Simulation summary

Task: estimate the HSE06 result for the (011) surface plane of RbY(SeO₃)Cl₂ in P-1 (Cl termination above O, from the bulk band edges).
Answer: electron affinity χ 2.3 eV

Task: estimate the HSE06 result for the (11-20) surface plane of sodium manganese oxide Na₆MnO₄ in P6₃mc (Na (out of NaO) termination above O (out of NaO) and Na, from the bulk band edges).
Answer: electron affinity χ 0.4 eV